Simulation summary

Ba4SiGeS4Se4 (space group Pm); HSE06 hybrid DFT; calculated bandgap 3.17 eV
Sn7Ge4Si (space group P3m1); r2SCAN meta-GGA; volume per atom 29.7 A^3/atom
SrZn3Ag2 (space group P6/mmm); AM05; D(E) averaged from about 0.2 eV below to about 0.2 eV above E_F 0.481 states/eV per atom
β-Al2TiO5 (space group Cmcm), +2.4% uniaxial strain along [010]; r²SCAN+D3(BJ)-ATM; mean electronic dielectric constant ε_∞ 3.862; n_∞ (orientational average) 1.965; vs observed: unstrained Al2TiO5 (Cmcm): refractive index 2.025 (at 589 nm, least principal value)